compound & space group & case & method & workfunction [eV] \\
\hline
barium copper nitride (BaCuN) & C2/c, No. 15 & (11-1) surface plane & r2SCAN meta-GGA & 1.81 \\
Sr2Cu6P5 & I4/mmm & (107) surface & DFT (PBEsol) & 3.86 \\
intermetallic Ca5Al2Bi6 (201) surface & Pbam, No. 55 & - & r2SCAN meta-GGA & 4.02 \\
hafnium tantalum nitride (HfTa3N6) & P2_1/m, No. 11 & (30-1) surface plane & r2SCAN meta-GGA & 4.76 \\
intermetallic MnFeGa (013) surface & Pnma, No. 62 & - & r2SCAN meta-GGA & 4.32 \\
niobium gallium carbide (Nb4GaC2) & P6_3/mmc, No. 194 & (10-11) surface plane & r2SCAN meta-GGA & 3.93 \\
Th3B2C3 (11-1) surface & P2/m, No. 10 & - & DFT (PBEsol) & 2.81 \\
barium palladium antimonide (BaPd2Sb2) & P4/nmm, No. 129 & (111) surface plane & r2SCAN meta-GGA & 3.75 \\